formula, symmetry, method, result
Li2YScS4, "P2/m, no. 10", r2SCAN, volume 19.2 Å³ per atom
ordered BeGeP1.5Sb0.5, "C2, no. 5", PBEsol, shear modulus (Hill average) 56.40 GPa; Young's modulus (Hill average) 136.8 GPa; Poisson's ratio (Hill average) 0.213; longitudinal speed of sound in a polycrystal 6.111 km/s; transverse speed of sound in a polycrystal 3.690 km/s
Ac2NOBr, "P3m1, no. 156", PBEsol, volume 23.8 Å³ per atom
TaIr2, "P2/m, no. 10", r2SCAN, volume 15.2 Å³ per atom